transition-state theory on rev-vdW-DF2//r²SCAN+rVV10 predicts that bis(acetylacetonato)dicarbonylruthenium adsorbed on a full inhibitor layer of bis(dimethylamino)dimethylsilane (bound by SiMe2(NMe2)2 → SiC4H12N* + C2H6N*; 1.1 per nm²) on bare TiN(100) (1.78 nm² cell, gas at 10 Pa) (remark: not checked against measurements; with estimated vibrations) has a lg θ_eq for molecular adsorption at 250 °C, with no reactions considered of -8.9. transition-state theory on optB88-vdW//r²SCAN+rVV10 gives tetrakis(dimethylamido)hafnium adsorbed on a full inhibitor layer of imidazole (bound by imidazole → C3H3N2* + ½ H2; 6.1 per nm²) on clean tungsten (110) surface (supercell area 1.48 nm², p_gas = 10 Pa) (remark: not checked against measurements; with estimated vibrations) a lg θ_eq for molecular adsorption at 250 °C, with no reactions considered of -7.8. transition-state theory on rev-vdW-DF2//r²SCAN+rVV10 predicts that tris(cyclopentadienyl)lanthanum adsorbed on a full inhibitor layer of butanethiol (bound by BuSH + OH* → C4H9S* + H2O; 3.3 per nm²), less one molecule per cell, on amorphous HfO2 with 6.7 OH per 100 Å² of surface (supercell area 1.19 nm², p_gas = 10 Pa) (remark: not checked against measurements; one patch of a glass that a learned potential made; with estimated vibrations) has a lg θ_eq for molecular adsorption at 250 °C, with no reactions considered of -2.7. transition-state theory on rev-vdW-DF2//r²SCAN+rVV10 gives tris(tert-butoxy)(hydroxy)silane adsorbed on a full inhibitor layer of (dimethylamino)trimethylsilane (bound by SiMe3(NMe2) + H* → SiC3H9* + C2H7N; 0.7 per nm²) on methylated amorphous SiO2 with 2.8 Si-CH3/nm² and 1.4 OH/nm² (model of SiOCH) (supercell area 1.45 nm², p_gas = 10 Pa) (remark: not checked against measurements; one patch of a glass that a learned potential made; the slab may have a lower form; with estimated vibrations) a lg θ_eq for molecular adsorption at 250 °C, with no reactions considered of -8.2. transition-state theory on rev-vdW-DF2//r²SCAN+rVV10 gives tricarbonyl(trimethylenemethane)ruthenium adsorbed on a full inhibitor layer of 3-hexyne (bound by hexyne + H* → C6H11*; 2.8 per nm²) on wurtzite CoO(0001) with 5.7 bridging OH per nm² (a model of cobalt's native oxide) (1.40 nm² cell, gas at 10 Pa) (remark: not checked against measurements; this method nearly closes the oxide's gap; with estimated vibrations) a lg θ_eq for molecular adsorption at 250 °C, with no reactions considered of -11.4. transition-state theory on optB88-vdW//r²SCAN+rVV10 gives RuO4 adsorbed on a full inhibitor layer of 1-hexyne (bound by BuCCH → C6H9* + ½ H2; 6.3 per nm²) on clean ruthenium (0001) surface (supercell area 1.57 nm², p_gas = 10 Pa) (remark: not checked against measurements; its electronic state is in doubt; the adsorbed precursor is ionized, so this holds only at about one per cell; with estimated vibrations) a lg θ_eq for molecular adsorption at 250 °C, with no reactions considered of -3.8. transition-state theory on r²SCAN+rVV10 gives MoCl5 adsorbed on a full inhibitor layer of benzoic acid (bound by PhCOOH + OH* → C7H5O2* + H2O; 4.5 per nm²), less one molecule per cell, on amorphous Al2O3 with 7.2 OH per 100 Å² of surface (supercell area 1.11 nm², p_gas = 10 Pa) (remark: not checked against measurements; one patch of a glass that a learned potential made; the slab has a lower form; with estimated vibrations) a lg θ_eq for molecular adsorption at 400 °C, with no reactions considered of -7.8. transition-state theory on optB88-vdW//r²SCAN+rVV10 gives bis(ethylcyclopentadienyl)ruthenium adsorbed on a full inhibitor layer of 1,2,4-triazole (bound by triazole → C2H2N3* + ½ H2; 5.4 per nm²) on clean copper (111) surface (supercell area 1.48 nm², p_gas = 10 Pa) (remark: not checked against measurements; with estimated vibrations) a lg θ_eq for molecular adsorption at 250 °C, with no reactions considered of -4.7. transition-state theory on optB88-vdW//r²SCAN+rVV10 predicts that GeCl4 adsorbed on Si0.5Ge0.5(100)(2×1) at 1 ML H coverage (one H on each dimer atom) (supercell area 1.22 nm², p_gas = 10 Pa) (remark: not checked against measurements; one random arrangement of the alloy) has a lg θ_eq for molecular adsorption at 250 °C, with no reactions considered of -8.2.